Calculated properties

We ran r2SCAN+rVV10 on germanium-doped ZrO2 in the polar Pca2_1 phase, Ge on 6.25% of cation sites ((111) film, -1% epitaxial strain, one Zr30Ge2O64 SQS supercell) and found that its mean Born charge of germanium is 4.46 e, its mean Born charge of zirconium is 5.36 e and its mean Born charge of oxygen is -2.65 e.